Calculations on a Ga atom (bonded to 5 O; to 4 O without the defect; 3.44 Å from the defect) at an O vacancy holding one H (charge +1; as H on metal; the missing O was bonded to 4 Zn; nearest metals Zn at 1.9 Å, Zn at 1.9 Å, Zn at 1.9 Å, Zn at 2.2 Å and Ga at 3.4 Å) in amorphous mixed oxide of indium, gallium and zinc in the atomic proportions 5:1:6 with LAK on r2SCAN geometries (remark: such values missed their lab check; a learned potential made the glass) yield a NQCC C_Q for Ga-71 of -13.5 MHz. Calculations on the reaction Al(N(CH3)2)3* → Al(N(CH3)2)2* + N(CH3)2* on Al-terminated RuAl(100) precovered with 1.9 acac per nm² (1.61 nm² cell, acac: acetylacetonate) with optB88-vdW//rev-vdW-DF2 (remark: the same calculation in rev-vdW-DF2 missed its lab check on clean surfaces' barriers; the barrier may be far too high, as the path may not begin at the reactant's lowest pose; the layer rearranges into a higher form than its reference, and a lower one may exist) yield an activation energy from the adsorbed reactant of 1.08 eV, an apparent activation energy relative to the gas-phase reactant of -2.06 eV and a transition-state energy relative to that on the clean surface, both referenced to the gas phase of 0.21 eV. Calculations on an O atom (bonded to 2 Al at 1.84 to 1.87 Å and 1 Ga at 1.85 Å; 3.0 Å from the defect's centre; 0.8 Å into the amorphous Al2O3 from the interface at the Ga face (0001) of Al0.25Ga0.75N) at a Ga dangling bond (backed by three N) with added OH (charge 0; 0.3 Å into the amorphous Al2O3 from the interface at the Ga face (0001) of Al0.25Ga0.75N) in a stack of Al2O3/Al0.25Ga0.75N(0001) with r2SCAN ΔSCF on HSE06 geometries (remark: atoms' shifts narrowly missed their lab check; one small model of the interface; the glass has partly ordered) yield an EB − ⟨EB⟩ for O 1s (average taken inside the amorphous Al2O3 without the defect) of -0.28 eV. With r2SCAN on HSE06 geometries, we obtain for the yttrium-tungsten pair (Y_Hf–W_Hf) in ordered Hf0.5Zr0.5O2 in Pc (polar orthorhombic phase, Hf and Zr in alternate (001) planes, charge -1, spin 1, about C1 symmetry, nucleus: O with 1 W at 2.10 Å, 2 Zr at 2.17 to 2.25 Å and 1 Hf at 2.23 Å, 2.1 Å from the atom with the most spin) an oxygen-17 quadrupole coupling constant (QCC) of 1.53 MHz and a net unpaired spin inside the atomic Voronoi polyhedron of 0.062 electrons. With DFT-LDA, we obtain for the AbBcBbA BcCaCcB → AbBcBbA CaAbAaC interlayer slide in parallel bilayer MoSi2N4 (P⊥ = 2 GPa, sites bottom → top, anions uppercase) (remark: not checked against measurements) a lattice parameter fixed to that of the isolated monolayer of 2.878 angstrom, a change in electrostatic potential difference across the slab (vacuum above minus vacuum below) of -427.8 mV, a 2D switchable OOP polarization (half the absolute change in dipole moment per area) of 1.894 pC/m, an E_barrier for interlayer sliding of 17.96 meV per unit cell, an interlayer slip barrier per unit interface area of 2.503 meV/Å² and a maximum interfacial shear stress between the sliding layers of 754 MPa. Calculations on H_i near the a-Al2O3/a-Si3N4 interface (site in a-Si3N4 at 1.1 Å from interface no. 2, bound to 1 O in the +1 state and to 1 Al plus 1 Si in the -1 state) with r²SCAN (remark: one site in one model; its depth differs with its charge; the same calculation in HSE06 missed its lab check) yield a trap energy ET − EV for the +1/-1 transition, with respect to the a-Si3N4 valence band of 1.07 eV. Calculations on the surface reaction SiI2OCH(CH3)2_ads → CH3CH(CH3)O_ads + SiI2_ads at the Si/Ti-terminated (0001) surface of Ti5Si3 with r2SCAN+rVV10//rev-vdW-DF2 (remark: the same calculation in rev-vdW-DF2 missed its lab check; run without spin, with rev-vdW-DF2's change with spin added; the program warned about an electronic state; the saddle has no imaginary mode on a rigid slab) yield an activation energy from the adsorbed reactant of 1.23 eV. Calculations on the gas-phase ligand exchange Pt(CH3)2(cod) + SiH(CH3)3 → PtH(CH3)(cod) + Si(CH3)4 (cod: 1,5-cyclooctadiene) with r2SCAN-D4//ωB97X-D3(BJ) (remark: not checked against measurements; part of the path wasn't followed, so the barrier may be higher) yield a relative enthalpy ΔH of the singlet TS in step 1 of 2 at 298 K (separated reactants as zero) of 65.0 kJ mol⁻¹. With optB86b-vdW on r2SCAN geometries, we obtain for gallium incorporated on the nitrogen sublattice in Ta4N3 in I4/mmm (B1-derived structure with ordered vacancies, energetically preferred inequivalent site) (remark: not checked against measurements) a Ga impurity formation energy, referenced to bulk Ga and N2 of 6.58 eV. With r2SCAN on HSE06 geometries, we obtain for the gallium-calcium pair (Ga_Al–Ca_Al) in AlN (charge +1, spin 1, about C1 symmetry, nucleus: Al with 4 N at 1.85 to 1.91 Å, 3.93 Å from the atom with the most spin) a ²⁷Al CQ of 5.71 MHz and a net unpaired spin inside the atomic Voronoi polyhedron of -0.006 electrons. Calculations on the vacancy-calcium pair (V_O–Ca_Al) in corundum (Al2O3) (charge 0, spin 1/2, about C1 symmetry, nucleus: O with 4 Al at 1.87 to 2.04 Å, 1.95 Å from the atom with the most spin) with r2SCAN on HSE06 geometries (remark: in a test radical the isotropic part was over 25% off the all-electron value) yield a ¹⁷O Fermi contact term of -22.5 MHz and an anisotropic ¹⁷O hyperfine coupling constant b (A∥ = a + 2b) of -4.67 MHz. With PW6B95-D3(BJ)//ωB97X-D3(BJ), we obtain for the gas-phase abstraction Cu(Me-amd) + OH → Cu(CH3NC(CH2)NCH3) + H2O (Me-amd: N,N'-dimethylacetamidinate) (remark: the same calculation in ωB97M-V missed its lab check on transition metals' reaction enthalpies) an enthalpy change of the reaction at 298 K of -88.1 kJ mol⁻¹. Calculations on the reaction Si-H + H2 → Si-H + H2 of one molecule with one Si-H bond in Si-rich hydrogenated amorphous silicon nitride (a-SiN:H, 13 at.% H, Si52N56H16 supercell) (at one Si–H bond of length 1.48 Å chosen for an energetically low product, with nearest neighbours 2 H and 2 N for the attacked atom and 1 Si for the leaving atom) with r2SCAN on r2SCAN+rVV10 geometries (remark: barely checked against measurements; the glass is a bond-switching model; other bonds change too; probably about 0.2 eV too low, to judge by coupled cluster on molecules) yield a relative TS energy ΔETS (w.r.t. the gas-phase reactant and guest-free glass) of 2.60 eV and a transition-state energy above the molecule's lowest state beside the bond of 2.51 eV. With LAK on r2SCAN geometries, we obtain for an O atom (bonded to 3 In and 1 Zn at 2.04 to 2.34 Å) in a-InZnO (In:Zn = 5:1) (melt-quench model no. 5, without defects) (remark: such values missed their lab check; a learned potential made the glass; the sign means little, as η is near 1) a nuclear quadrupole coupling constant C_Q of ¹⁷O of 2.42 MHz. With LAK on r2SCAN geometries, we obtain for a Ga atom (bonded to 4 O; 3.33 Å from the defect) at an O vacancy holding one H (charge +1; as H on metal; the missing O was bonded to 1 In and 2 Ga; nearest metals Ga at 1.8 Å, Ga at 2.2 Å, In at 3.3 Å, In at 3.4 Å and Ga at 3.5 Å) in amorphous mixed oxide of indium, gallium and zinc in the atomic proportions 1:2:1 (remark: such values missed their lab check; a learned potential made the glass) a NQCC C_Q for Ga-71 of 20.4 MHz. Calculations on S diffusion along the Σ7 (21-30)[0001] symmetric tilt grain boundary in hcp Ru with GGA-PBEsol (remark: the same calculation in r2SCAN missed its lab check; may depend on the cell's width) yield an Em(S_i) along [4-510], interstitial or interstitialcy of 3.36 eV. With r2SCAN with semicore states, we obtain for an O atom (bonded to 2 In and 1 Ga at 1.85 to 2.16 Å) in amorphous mixed oxide of indium, gallium and zinc in the atomic proportions 2:3:1 (melt-quench model no. 8, without defects) (remark: such values missed their lab check; a learned potential made the glass) a nuclear quadrupole coupling constant C_Q of ¹⁷O of 4.82 MHz. With optB86b-vdW, we obtain for a bilayer of GaSe-type Ga2SSe (Se-Ga-Ga-S from the bottom) on GaSe in AbbA CaaC stacking (stacking sequence read from the bottom up, capital letters denote anions, lattice-matched by strain) (remark: not checked against measurements) a calculated VBM–CBM gap of 1.56 eV. Calculations on O interstitial near SiO2 on both polar faces of GaN (5.1 Å into the GaN from interface 2, the N face, (000-1), of GaN against SiO2, bonded to 4 Ga at charge +2, bonded to 3 Ga at charge -2) with HISS (remark: one site in one model; a metastable level in HSE06; includes a wider rearrangement of the stack; the defect moves or rebonds away from this site; the same calculation in HSE06 missed its lab check) yield a (+2/0) charge transition level above the VBM of GaN of 1.99 eV. Calculations on gaseous WOI2 (name: diiodooxotungsten) with G0W0@ωB97X-D3(BJ)//ωB97X-D3(BJ) (remark: not checked against measurements) yield an IE of occupied level 1, numbered from the top with degenerate levels merged of 8.3 eV, an IE of occupied level 2, numbered from the top with degenerate levels merged of 9.6 eV, an IE of occupied level 3, numbered from the top with degenerate levels merged of 10.2 eV, an IE of occupied level 4, numbered from the top with degenerate levels merged of 10.5 eV, an IE of occupied level 5, numbered from the top with degenerate levels merged of 10.7 eV and an IE of occupied level 6, numbered from the top with degenerate levels merged of 10.7 eV. Calculations on the Mo(110)/wz-Al0.67Sc0.33N(0001)/Mo(110) heterostructure under short-circuit conditions (8 cation planes thick, ordered alloy with zigzag chains of the rarer cation, bcc Mo strained to fit the film, abrupt single-domain model, with 1/3 N removed for each outermost cation at its top interface, polarized away from the top interface) with r2SCAN+rVV10 (remark: not checked against measurements) yield a Δ(E_CBM − EF) at the top interface relative to the stoichiometric termination of -0.22 eV. With HSE06-D3(BJ)//r2SCAN+rVV10, we obtain for the etch step (*Si)(*SiH)2Si(OH) + H2O(g) + NH3(g) → (*SiH)2Si(OH)2 + *SiH + NH3(g) (H2O breaking the Si-Si back bond, with NH3 as the proton's relay) on Si(110) with a single hydrogen atom chemisorbed on each first-layer silicon atom (1.25 nm² surface cell) (remark: its k-points omit Γ, so the gap may be too wide) a calculated energy gap Eg of the thin slab with its surface states prior to the reaction of 2.51 eV, a pre-reaction highest occupied energy level of the slab with respect to vacuum of -5.63 eV, a vacuum-aligned LUMO level of the starting slab of -3.12 eV, a calculated thin-slab band gap including surface states after the reaction step and removal of any gaseous product of 2.54 eV, an E_HOMO − E_vac of the slab (after the step, any gaseous product desorbed) of -5.45 eV and a lowest unoccupied eigenvalue of the reacted slab, referenced to the vacuum level, with no gas-phase products present of -2.91 eV. With r2SCAN on r2SCAN+rVV10 geometries, we obtain for intact adsorbed W(NtBu)2(NMe2)2 on α-cristobalite SiO2(101) surface with 2.4 OSi(CH3)3 and 2.4 OH groups per nm² (0.61 nm⁻² coverage) (remark: one of several forms of this termination) an adsorbate-induced vacuum level shift relative to the adsorbate-free surface of 0.07 eV. Calculations on Na on Al's site in Ta2AlC in P63/mmc with RPBE on r2SCAN geometries (remark: not checked against measurements) yield a solution energy of Na relative to bulk Na and bulk Al of 2.79 eV. With r²SCAN, we obtain for a Zn atom (neighbours O at 1.97 and 2.02 Å; H at 1.67 Å; nearest metal Ga at 2.70 Å; 1.67 Å from the defect) at an O vacancy with one H 2.5 Å away (charge -1; as H on metal; the missing O was bonded to 1 Ga and 3 Zn; the metals nearest to the vacant site are Ga at 1.6 Å, Zn at 1.6 Å, Zn at 1.7 Å, Zn at 2.5 Å and Ga at 3.2 Å) in a-GaZnO (Ga:Zn = 1:5) (remark: such values missed their lab check; a learned potential made the glass; metals trap two of the electrons, and in HSE06 such forms are almost never as stable as charge +1) a ⁶⁷Zn NQCC (C_Q) of 13.2 MHz and an asymmetry parameter η of the electric field gradient tensor of 0.68. With RPBE at r2SCAN's lattice, we obtain for B on Mg's site next to Ga on Mg's site in MgO in Fm-3m (charge 0, Cs symmetry, local vibrational mode: the 2nd highest of 3) (remark: its lab check passed, but had no case like this) a vibrational frequency in the harmonic approximation of 1045 cm-1. Calculations on a free-standing (111) slab of polar orthorhombic (Pca21) HfO2 with 5 cation layers (45 Å² surface cell with 4 O chemisorbed on each side in a peroxide configuration, polar along [001]) with r2SCAN+rVV10 (remark: not checked against measurements; the relaxation didn't fully converge; without spin, though a triplet is lower in r2SCAN+rVV10) yield a mean cation q_Bader (cation layer 1 from the +P face) of 2.62 e, a mean cation q_Bader (cation layer 2 from the +P face) of 2.66 e, a mean cation q_Bader (cation layer 3 from the +P face) of 2.66 e, a mean cation q_Bader (cation layer 4 from the +P face) of 2.66 e and a mean cation q_Bader (cation layer 5 from the +P face) of 2.63 e. With r2SCAN-D4//ωB97X-D3(BJ), we obtain for the abstraction reaction SiH2I2 + NH2 → SiHI2 + NH3 in the gas phase (remark: the same calculation in ωB97M-V missed its lab check on activation energies) an enthalpy of activation at 298 K (doublet pathway, from separated reactants) of -8.8 kJ mol⁻¹. With harmonic transition-state theory on RPBE//rev-vdW-DF2, we obtain for the dissociation of adsorbed Al(CH3)2Cl into adsorbed Al(CH3)2 and Cl on the C-covered, Al-terminated Al3Ta(110) surface (8.6 C nm⁻²) (surface cell area 1.4 nm²) (remark: the surface itself rearranges; an adsorbed state may be short-lived; it may split as it lands; the layer has a lower arrangement that the search missed; may include a further rebuilding of the surface; further bonds break past the saddle) a lg(k_fwd/s⁻¹) at 200 °C of 7.8, a lg(k_fwd/s⁻¹) at 300 °C of 8.7 and a lg(k_fwd/s⁻¹) at 400 °C of 9.4. Calculations on gaseous SFCl (name: chlorofluorosulfur) with G0W0@ωB97X-D3(BJ)//ωB97X-D3(BJ) yield an IE of occupied level 7, numbered from the top with degenerate levels merged of 17.8 eV. Calculations on heavily doped ZnSe (F-43m) with 1.56% substitution of Zn by Na ([Na] = 3.4×10²⁰ cm⁻³) (periodic charge-neutral doping, pristine r2SCAN lattice constants, SOC not included) with TASK on r2SCAN geometries (remark: not checked against measurements) yield a number of free holes per dopant atom of 1. With RPBE ΔSCF on r2SCAN+rVV10 geometries, we obtain for a C atom (bonded to 2 H, C and Al, and to W of the surface; C-C 1.53 Å, C-Al 1.99 Å, C-surface W 2.77 Å; one of 2 alike) of intact adsorbed AlEt3 on W(110) (clean surface) (0.88 nm⁻² coverage) (remark: its lab check passed, but had no case like this; at best metastable, as a reacted form is lower) a binding energy of the C 1s photoemission line (zero at the Fermi level, calibrated using one measured line) of 283.60 eV.